First-principles data

When alpha-BaHfP₂O₈ (-1.5% uniaxial strain parallel to [001]) is calculated with PET-OMat-S (machine-learned potential), the energy relative to the unstrained structure is 0.938 meV per atom and the σ (uniaxial, tension positive) is -1.266 GPa.
We ran PET-OMat-S (machine-learned potential) on hexagonal scandium monotelluride [P6₃/mmc] (+1.6% equibiaxial strain in (0001)) and found that its energy relative to the unstrained structure is 2.982 meV per atom and its mean biaxial stress (tension positive) is 1.156 GPa.
When orthorhombic Na₂Pd₃O₄ [Immm] (-1% uniaxial strain parallel to [001]) is calculated with r2SCAN+D3(BJ), the energy relative to the unstrained structure is 0.468 meV per atom and the σ (uniaxial, tension positive) is -1.262 GPa.
We ran rigid-ion Morse (force field) on two-layer pseudowollastonite (calcium metasilicate) [C2/c] (+2.4% [001] uniaxial strain, lateral dimensions fixed) and found that its energy relative to the unstrained structure is 3.218 meV per atom and its σ (uniaxial, tension positive) is 3.117 GPa.